DFT results

NaMgCoF5 (space group Cm) by DFT (PBE) → magnetic moment 0.00 μB per atom
KCaF3 (space group Pm-3m) by r2SCAN meta-GGA → density 2.63 g/cm³, energy above competing phases 30 meV/atom, cohesive energy 4.80 eV/atom; vs measured: KCaF3 (Pnma): density 2.67 g/cm³ (single crystal, laser host, lightly Yb-doped)
TiVP (space group Pnma) by r2SCAN meta-GGA → formation energy -1.18 eV per atom
CaICl (space group C2/m) by r²SCAN+rVV10 → density 3.28 g/cm³, energy above competing phases 21 meV/atom, cohesive energy 3.97 eV/atom
Ba3MnFe2O9 (space group P63mc) by HSE06 hybrid DFT → formation energy -2.12 eV per atom
Cr3V2O10 (space group P21/c) by r²SCAN+U → largest atomic moment 2.32 μB, magnetisation 0.64 T, size of the spin polarisation at Fermi level 100 %, lead of parallel spins over the best other order 17 meV per magnetic atom
HgSc2Se4 (space group Fd-3m) by r²SCAN+rVV10 → density 5.66 g/cm³, energy above competing phases 11 meV/atom, cohesive energy 4.33 eV/atom
BaLu2S4 (space group Cmcm) by r2SCAN meta-GGA → magnetic moment 0.00 μB per atom
ZrPt2Zn (space group Fm-3m) by r2SCAN meta-GGA → density 13.70 g/cm³, cohesive energy 5.53 eV/atom, states at Fermi level 0.46 per eV per atom
TiI2F2 (space group I4/mmm) by r²SCAN+rVV10 → formation energy -2.24 eV per atom
Sb2S3 (space group P21/m) by r²SCAN+rVV10 → magnetic moment 0.00 μB per atom
Mn4Co3GaC (space group I4mm) by r2SCAN meta-GGA → magnetic moment 1.94 μB per atom
Ra3BiO3Br3 (space group Pnma) by r²SCAN+rVV10 → formation energy -2.41 eV per atom
Ba2OTe (space group P4/nmm) by DFT (PBE) → magnetic moment 0.00 μB per atom
SbTeI (space group C2/m) by r2SCAN meta-GGA → density 5.51 g/cm³, energy above competing phases -25 meV/atom, cohesive energy 2.29 eV/atom; vs measured: SbTeI (orthorhombic): density 5.96 g/cm³ (X-ray density)
SrNi3Pd2Si3 (space group Cmcm), without spin polarization by r2SCAN meta-GGA → density 6.80 g/cm³, cohesive energy 4.82 eV/atom, states at Fermi level 0.41 per eV per atom